First-principles data

Cu vacancy on Al-terminated C2/m CuAl(11-1), lowest-energy (1×1) reconstruction found, cell with β = 125° / DFT-r2SCAN (remark: not checked against measurements; its lowest form is Al vacancy plus Al on Cu's site; a lower path may exist; this form of the face wouldn't be stable in equilibrium) / attempt frequency ν_0 (Vineyard) across [1-10]: 27 THz / abs(ν‡), imaginary mode at the transition state, across [1-10]: 1.0 THz
4H-SiC (P63mc), vacancy of Si next to interstitial H, 4H polytype, charge -2, spin 1/2, on the quasi-cubic site of Si, about C1 symmetry / r2SCAN on HSE06 geometries / net spin magnetization summed over all C sites: 0.94 electrons / net spin magnetization summed over all H sites: 0.02 electrons / net spin magnetization summed over all Si sites: 0.04 electrons
complexation equilibrium [CoCl4(H2O)2]⁻(aq) + Cl⁻(aq) ⇌ [CoCl5(H2O)]²⁻(aq) + H2O / LC-ωPBE-D3(BJ)/SMD//B3LYP-D4 with no outer waters (remark: the same calculation in ωB97M-V/SMD missed its lab check; the method's mean absolute error on like measurements is 8.8 log units; a closed shell was kept, though an open one is lower; a structure keeps a stray imaginary mode; a species may have a lower form) / log₁₀ K_bind (25 °C): -1.4
wurtzite-structure GaN with 8.33% of its cation sites occupied by Sc, (0001) film, in-plane biaxial strain 0%, a single quasi-random Ga44Sc4N48 configuration / r2SCAN+rVV10 / mean Bader net atomic charge on gallium: 1.66 e / mean Bader net atomic charge on scandium: 1.90 e / mean Bader net atomic charge on nitrogen: -1.68 e
pristine TiN(100), surface Ti atom (bonded to H and 5 N; 0.1 Å below the adsorbate-free surface's top heavy atom; one of 2 alike) beside intact adsorbed SiH3(NiPr2), coverage 0.86 × 10¹⁴ cm⁻² / RPBE ΔSCF on r2SCAN+rVV10 geometries (remark: its lab check passed, but had no case like this; its calibration, in a metal, may not carry over) / Ti 2p3/2 BE (vs. E_F, one-point calibration to experiment): 454.79 eV
single S-for-W substitution 1.2 Å under the terminating Si plane of tetragonal WSi2(112), structural relaxation displaces sulfur from the site / BEEF-vdW on rescaled rev-vdW-DF2 geometries (remark: the same calculation in rev-vdW-DF2 missed its lab check on pure metals; metastable, as the impurity lies over 1 eV lower away from the site) / formation energy of substitutional S on the W site relative to H2S(g) − H2(g) and W(s): 2.41 eV / impurity segregation energy, E(this site) − E(same site type 5.1 Å deep): -2.03 eV
ZrCl4 on α-cristobalite SiO2 (101) with 4.9 F per square nanometre, molecular adsorption, coverage 0.61 nm⁻² / r2SCAN+rVV10 (remark: not checked against measurements) / adsorption energy (negative if bound): -0.48 eV
BAs (F-43m), slip by 1/6[11-2] on (111), in the glide set / DFT-r2SCAN (remark: not checked against measurements) / unstable stacking fault energy γ_usf with relaxation only normal to the slip plane: 2486 mJ/m² / normalised shear displacement at the peak of the γ-line, out-of-plane relaxation only: 0.5 / theoretical shear strength from the maximum slope of the γ-surface slip path, with relaxation only perpendicular to the slip plane: 43.23 GPa / γ-surface energy at the full slip vector, atoms relaxed only perpendicular to the slip plane: 58.1 mJ/m²
amorphous In-Ga-Zn oxide (In:Ga:Zn = 1:2:1), Ga atom (bonded to 4 O; 3.18 Å from the defect) at interstitial H (charge -1; as a hydroxyl; nearest metals Zn at 2.5 Å, Zn at 2.5 Å, Zn at 2.5 Å, Ga at 3.2 Å and Ga at 3.2 Å) / HSE06 on r2SCAN geometries (remark: such values missed their lab check; a learned potential made the glass; metals trap two of the electrons, and in HSE06 such forms are almost never as stable as charge +1; includes a lasting rearrangement of the glass) / NQCC C_Q for Ga-71: 15.0 MHz
the reaction Sc(CH3CH(CH2)CH3)Cl2* → Sc(CH3C(CH2)CH3)Cl2* + H* on Al/Sc-terminated Al3Sc(111) / rev-vdW-DF2 (remark: this method missed its lab check; the barrier may be too low, as DFT didn't follow the whole path) / activation energy from the adsorbed reactant: 0.52 eV
Ge–Cl bond cleavage in Ge(OH)3-Cl by H2O in aqueous solution, associative reaction in pure water with 3 more waters included explicitly / PBE0-D3(BJ)/SMD//B3LYP-D4 (remark: this method missed its lab check) / largest free energy barrier at 25 °C measured from the reactants or any preceding minimum: 25.1 kJ mol⁻¹ / log10 of the Eyring rate constant per bond (s⁻¹) in pure water at 25 °C: 8.4
pristine Cu(111), C atom (bonded to H, C and S; one of 2 alike) of intact adsorbed thiophene, coverage 1.14 × 10¹⁴ cm⁻² / RPBE ΔSCF on r2SCAN+rVV10 geometries (remark: its lab check passed, but had no case like this) / C 1s BE (vs. E_F, one-point calibration to experiment): 284.73 eV